First-principles data

Within r2SCAN, Y₆Pt₃Al₂Ga (C2) is found to have a mean distance from Al to its 2 nearest neighbours of 2.663 Å and a mean distance from Ga to its 2 nearest neighbours of 2.769 Å.